Calculated properties

When a surface Zn atom (bonded to H and 3 O; 1.1 Å below the adsorbate-free surface's top heavy atom) beside reacted SiH3(NiPr2) (split into C6H16NSi (on O) and H (on Zn)) on hydroxylated wurtzite ZnO(0001), with 5.6 bridging OH per nm² (coverage 0.92 per nm²) is calculated with PBEsol ΔSCF on r²SCAN+rVV10 geometries (remark: its lab check passed, but had no case like this; the slab has an unscreened polarization field; the slab's own field lowers the top's lines by roughly 0.2 eV against the substrate's; other products may be lower), the core-level Zn 2p3/2 binding-energy shift (relative to the substrate's own line) is 0.00 eV.